DFT (LDA) gives ZnCd3Te4 (P-43m) a highest Γ-point phonon frequency of the simulation cell of 173.2 cm⁻¹ and a mixing enthalpy with respect to F-43m CdTe and F-43m ZnTe of 6.361 meV/atom.
SevenNet-0 (machine-learned potential) gives Hf1 N6 Nb5 (C2/m, monoclinic) a ΔE_f of -1.16 eV atom⁻¹.
SevenNet-0 (machine-learned potential) gives Ga on the Fe site (Ga(Fe)) in Al9 Ba1 Fe2 (P6/mmm, hexagonal) (site fraction 1/4) a substitutional energy of 1.94 eV.
SevenNet-0 (machine-learned potential) predicts that Zr2TiSnO8 (I-4m2) has a ΔE_f of -2.71 eV atom⁻¹.
r2SCAN+SOC predicts that a (010) slab of Si2 W1 Zr1 (Pmc21, orthorhombic) (thickness t = 10.0 Å) (remark: doubtful: it includes the strain energy of another functional's geometry) has a surface energy of 2.02 J/m².
RPBE gives the neutral Ta self-interstitial (Ta(i)) in O5 Ta2 (Pbam, orthorhombic) (supercell size: 28 atoms) a net spin magnetization integrated over the cell of 1 μB and a largest local magnetic moment (spin contribution) of 0.731 μB.
DFT (LDA) gives a sheet of ScSbSe2Te (R3m) (2 layers) (remark: doubtful) a conduction band minimum below the vacuum level of 5.79 eV.
DFT (LDA) predicts that the (10-10) surface of 4H-Ge (P63/mmc) (10.4 Å film, hydrogen-capped) has a conduction band minimum below the vacuum level of 3.63 eV.
DFT-PBE predicts that Ga2Al3P3As2 (Imm2) (remark: doubtful) has an electron effective mass m* of 0.38 mₑ.
DFT-PBE predicts that the (010) surface of HfMoSi (Pnma) (5.2 Å film) has a density of states N(E) averaged over approximately E_F ± 0.2 eV of 0.924 states/eV per atom.
PET-OMat-S+D3(BJ) (machine-learned potential) predicts that a (11-20) slab of Mg1 N2 Si1 (P3m1, trigonal) (thickness t = 4.6 Å) has a surface energy of 1.64 J/m².
DFT-PBE predicts that neutral S on the vanadium site (S(V)) in a sheet of S2 V1 (supercell size: 36 atoms) has a vacuum work function of 5.42 eV.
DFT-PBEsol predicts that Hf on the Nb site (Hf(Nb)) in rhombohedral NaNbO3 (R3c, rhombohedral) (site fraction 1/6) (remark: doubtful) has a net spin magnetization integrated over the cell of 0.485 μB and a largest local magnetic moment (spin contribution) of 0.069 μB.
DFT (LDA) predicts that a (11-20) slab of Hg1 Mg1 Se2 (P3m1, trigonal) (thickness t = 4.3 Å) has a conduction band minimum below the vacuum level of 4.04 eV.
DFT-HSE06 predicts that Mg1 N4 Si2 Zn1 (Pc, monoclinic) has a calculated E_gap of 5.03 eV.
PET-OMat-S+D3(BJ) (machine-learned potential) predicts that In1 Sb3 Se2 Te4 (Pm, monoclinic) has a ΔE_f of -0.22 eV atom⁻¹.